formula, space group, functional, remark, result, expt.
indium aluminum gallium arsenide (In8AlGaAs10), Cm, DFT (r2SCAN), -, crystallographic density Dx 5.375 g cm⁻³; mean NN distance 2.568 angstrom; length of lattice vector a 7.371 angstrom; b 21.29 angstrom; lattice parameter c 7.371 angstrom; lattice angle β of the conventional cell 109.5 deg, -
Al6PAs5, R3, hybrid DFT (HSE06), -, crystallographic density Dx 3.500 g cm⁻³; mean NN distance 2.422 angstrom; length of lattice vector a 6.893 angstrom; lattice parameter c 19.63 angstrom; average distance from Al to its 4 nearest neighbors 2.443 angstrom, -
Pb8Sn2Se6Te3S, Pm, DFT (PBEsol), -, crystallographic density Dx 7.928 g cm⁻³; mean NN distance 3.033 angstrom; length of lattice vector a 7.521 angstrom; b 4.359 angstrom; lattice parameter c 17.96 angstrom; lattice angle β of the conventional cell 98.08 deg, -
BaMg2N2O8, P-3, hybrid DFT (HSE06), -, crystallographic density Dx 3.252 g cm⁻³; mean NN distance 1.545 angstrom; length of lattice vector a 4.971 angstrom; lattice parameter c 8.157 angstrom; average distance from N to its 4 nearest neighbors 1.359 angstrom, -
V3Mn2ReCo3Pt3, P-1, DFT (r2SCAN), doubtful, crystallographic density Dx 12.49 g cm⁻³; mean NN distance 2.624 angstrom; length of lattice vector a 5.320 angstrom; b 5.324 angstrom; lattice parameter c 6.540 angstrom; average distance from Mn to its 12 nearest neighbors 2.671 angstrom, -
K2PtI3Br, Amm2, DFT (PBEsol), -, crystallographic density Dx 4.489 g cm⁻³; mean NN distance 2.783 angstrom; length of lattice vector a 4.542 angstrom; b 10.55 angstrom; lattice parameter c 11.33 angstrom; mean Br NN distance 2.470 angstrom, -
ordered BaIn2.5Ga1.5, P-4m2, DFT (r2SCAN), -, crystallographic density Dx 6.457 g cm⁻³; mean NN distance 2.969 angstrom; length of lattice vector a 4.826 angstrom; lattice parameter c 11.68 angstrom; average distance from Ga to its 4 nearest neighbors 2.772 angstrom, -
Al11InP2Sb10, Amm2, DFT (r2SCAN), -, crystallographic density Dx 4.137 g cm⁻³; mean NN distance 2.579 angstrom; length of lattice vector a 12.93 angstrom; b 8.634 angstrom; lattice parameter c 12.16 angstrom; average distance from In to its 4 nearest neighbors 2.722 angstrom, -
K4Au4SeS7, Imm2, hybrid DFT (HSE06), -, crystallographic density Dx 5.003 g cm⁻³; mean NN distance 2.615 angstrom; length of lattice vector a 7.059 angstrom; b 10.86 angstrom; lattice parameter c 10.81 angstrom; average distance from Se to its 2 nearest neighbors 2.460 angstrom, -
Cu-Pd-Au-In compound Cu5PdAu6In4, Fmmm, DFT (r2SCAN), -, crystallographic density Dx 13.06 g cm⁻³; mean NN distance 2.762 angstrom; length of lattice vector a 8.029 angstrom; b 8.184 angstrom; lattice parameter c 15.99 angstrom; average distance from Pd to its 12 nearest neighbors 2.825 angstrom, -
La-Pd-Pt-Al compound LaPdPt3Al3, P2/m, DFT (r2SCAN), -, crystallographic density Dx 10.69 g cm⁻³; mean NN distance 2.614 angstrom; length of lattice vector a 7.402 angstrom; b 4.270 angstrom; lattice parameter c 9.290 angstrom; lattice angle β of the conventional cell 105.4 deg, -
Cu3AgHg2Sn2Te8, C2, DFT (PBEsol), -, crystallographic density Dx 6.717 g cm⁻³; mean NN distance 2.621 angstrom; length of lattice vector a 8.850 angstrom; b 12.32 angstrom; lattice parameter c 8.875 angstrom; lattice angle β of the conventional cell 90.02 deg, -
Mg-Ir-Li-Zn compound Mg2Ir2Li3Zn, C222, DFT (r2SCAN), -, crystallographic density Dx 7.566 g cm⁻³; mean NN distance 2.667 angstrom; length of lattice vector a 5.482 angstrom; b 7.585 angstrom; lattice parameter c 5.481 angstrom; average distance from Zn to its 12 nearest neighbors 2.721 angstrom, -
Cd2Hg2Zn4Se5S3, Pm, DFT (PBEsol), -, crystallographic density Dx 5.939 g cm⁻³; mean NN distance 2.440 angstrom; length of lattice vector a 7.040 angstrom; b 4.066 angstrom; lattice parameter c 13.67 angstrom; lattice angle β of the conventional cell 99.91 deg, -
BaSr3Sb4O14, Amm2, DFT (r2SCAN), -, crystallographic density Dx 5.850 g cm⁻³; mean NN distance 2.054 angstrom; length of lattice vector a 5.740 angstrom; b 3.982 angstrom; lattice parameter c 27.60 angstrom; average distance from Sr to its 6 nearest neighbors 2.613 angstrom, -
ordered Mg1.5Cd0.5Ge, Pn-3m, DFT (r2SCAN), -, crystallographic density Dx 4.188 g cm⁻³; mean NN distance 2.771 angstrom; length of lattice vector a 6.400 angstrom; average distance from Mg to its 4 nearest neighbors 2.771 angstrom; average distance from Cd to its 4 nearest neighbors 2.771 angstrom, -
Ni-Pd-Au-Al compound Ni5Pd3Au6Al2, C2, DFT (r2SCAN), -, crystallographic density Dx 13.40 g cm⁻³; mean NN distance 2.608 angstrom; length of lattice vector a 5.609 angstrom; b 14.58 angstrom; lattice parameter c 5.601 angstrom; lattice angle β of the conventional cell 90.53 deg, -
MgZr3Ir2NiGa2, Amm2, DFT (r2SCAN), -, crystallographic density Dx 9.502 g cm⁻³; mean NN distance 2.617 angstrom; average distance from Ga to its 2 nearest neighbors 2.441 angstrom, -
NaLi2Lu3Rh3Sb3, Imm2, DFT (r2SCAN), -, crystallographic density Dx 9.541 g cm⁻³; mean NN distance 2.821 angstrom; length of lattice vector a 4.660 angstrom; b 13.97 angstrom; lattice parameter c 6.605 angstrom; average distance from Li to its 8 nearest neighbors 2.840 angstrom, -
MnFe11Pt4Pd2Ni2, I4mm, DFT (PBEsol), -, crystallographic density Dx 11.92 g cm⁻³; mean NN distance 2.522 angstrom; length of lattice vector a 3.777 angstrom; lattice parameter c 34.77 angstrom; average distance from Fe to its 12 nearest neighbors 2.586 angstrom; average distance from Mn to its 12 nearest neighbors 2.571 angstrom, -
barium magnesium germanide (BaMgGe), Pnma, hybrid DFT (HSE06), -, crystallographic density Dx 4.577 g cm⁻³; mean NN distance 3.045 angstrom; length of lattice vector a 8.222 angstrom; b 4.806 angstrom; lattice parameter c 8.605 angstrom; average distance from Mg to its 4 nearest neighbors 2.925 angstrom, "BaMgGe (anti-PbFCl type, P4/nmm): density 4.56 g/cm³ (from cell volume, X-ray)"
K-Sr-Cd-Bi compound K4SrCd3Bi4, I-42m, DFT (r2SCAN), -, crystallographic density Dx 5.367 g cm⁻³; mean NN distance 3.258 angstrom; length of lattice vector a 7.232 angstrom; lattice parameter c 16.77 angstrom; average distance from Sr to its 4 nearest neighbors 3.229 angstrom; average distance from Cd to its 4 nearest neighbors 3.096 angstrom, -
Ba4Cu8Te5Se3, Pm, DFT (PBEsol), -, crystallographic density Dx 6.893 g cm⁻³; mean NN distance 2.660 angstrom; length of lattice vector a 9.790 angstrom; b 4.311 angstrom; lattice parameter c 11.03 angstrom; lattice angle β of the conventional cell 90.03 deg, -
Mg4SnSe5, Imm2, hybrid DFT (HSE06), -, crystallographic density Dx 3.587 g cm⁻³; mean NN distance 2.602 angstrom; length of lattice vector a 4.229 angstrom; b 22.20 angstrom; lattice parameter c 6.023 angstrom; average distance from Se to its 4 nearest neighbors 2.648 angstrom, -